scalar-relativistic PBE0 run on isolated neutral Rb–Cs diatomic system, lowest electronic state found, relative to the separated-atom limit (remark: not checked against measurements) finished: interaction potential at an internuclear distance of 2.4 Å = 3.459 eV, interaction potential at an internuclear distance of 2.6 Å = 1.940 eV, interaction potential at an internuclear distance of 2.8 Å = 1.090 eV, interaction potential at an internuclear distance of 3 Å = 0.581 eV, interaction potential at an internuclear distance of 3.25 Å = 0.183 eV, interaction potential at an internuclear distance of 3.5 Å = -0.078 eV
scalar-relativistic LDA run on isolated neutral Ca–Sr diatomic system, lowest electronic state found, relative to the separated-atom limit (remark: not checked against measurements) finished: interaction potential at an internuclear distance of 0.25 Å = 8198.6 eV, interaction potential at an internuclear distance of 0.3 Å = 5379.1 eV, interaction potential at an internuclear distance of 0.35 Å = 3746.0 eV, interaction potential at an internuclear distance of 0.4 Å = 2624.4 eV, interaction potential at an internuclear distance of 0.45 Å = 1856.3 eV, interaction potential at an internuclear distance of 0.5 Å = 1355.5 eV
scalar-relativistic PBE0 run on isolated neutral C–Lu diatomic system, lowest electronic state found, relative to the separated-atom limit (remark: not checked against measurements) finished: interaction potential at an internuclear distance of 0.5 Å = 647.5 eV, interaction potential at an internuclear distance of 0.6 Å = 360.3 eV, interaction potential at an internuclear distance of 0.7 Å = 206.7 eV, interaction potential at an internuclear distance of 0.8 Å = 118.6 eV, interaction potential at an internuclear distance of 0.9 Å = 67.87 eV, interaction potential at an internuclear distance of 1 Å = 38.85 eV
scalar-relativistic CCSD(T) run on isolated neutral H–I diatomic system, lowest electronic state found, relative to the separated-atom limit (remark: not checked against measurements) finished: interaction potential at an internuclear distance of 1.2 Å = -0.190 eV, interaction potential at an internuclear distance of 1.3 Å = -1.932 eV
scalar-relativistic r2SCAN run on isolated neutral P–Bi diatomic system, lowest electronic state found, relative to the separated-atom limit (remark: not checked against measurements; lacks spin-orbit coupling, which matters here) finished: interaction potential at an internuclear distance of 1 Å = 154.7 eV, interaction potential at an internuclear distance of 1.1 Å = 101.8 eV, interaction potential at an internuclear distance of 1.2 Å = 67.79 eV, interaction potential at an internuclear distance of 1.3 Å = 45.02 eV, interaction potential at an internuclear distance of 1.4 Å = 29.32 eV, interaction potential at an internuclear distance of 1.5 Å = 18.34 eV
scalar-relativistic PBE0 run on an isolated pair of neutral Y and W atoms, lowest electronic state found, relative to the separate atoms (remark: not checked against measurements) finished: interaction potential at an internuclear distance of 0.35 Å = 9734.3 eV, interaction potential at an internuclear distance of 0.4 Å = 6683.4 eV, interaction potential at an internuclear distance of 0.45 Å = 4701.5 eV, interaction potential at an internuclear distance of 0.5 Å = 3330.0 eV, interaction potential at an internuclear distance of 0.6 Å = 1746.0 eV, interaction potential at an internuclear distance of 0.7 Å = 993.2 eV
scalar-relativistic PBE0 run on an isolated pair of neutral O and Co atoms, lowest electronic state found, relative to the separate atoms (remark: not checked against measurements) finished: interaction potential at an internuclear distance of 0.125 Å = 10449.9 eV, interaction potential at an internuclear distance of 0.15 Å = 7559.1 eV, interaction potential at an internuclear distance of 0.2 Å = 4285.7 eV, interaction potential at an internuclear distance of 0.25 Å = 2647.7 eV, interaction potential at an internuclear distance of 0.3 Å = 1756.7 eV, interaction potential at an internuclear distance of 0.35 Å = 1224.7 eV
scalar-relativistic PBE0 run on isolated neutral B–Ti diatomic system, lowest electronic state found, relative to the separated-atom limit (remark: not checked against measurements) finished: interaction potential at an internuclear distance of 0.35 Å = 724.1 eV, interaction potential at an internuclear distance of 0.4 Å = 519.1 eV, interaction potential at an internuclear distance of 0.45 Å = 385.1 eV, interaction potential at an internuclear distance of 0.5 Å = 292.6 eV, interaction potential at an internuclear distance of 0.6 Å = 172.3 eV, interaction potential at an internuclear distance of 0.7 Å = 99.20 eV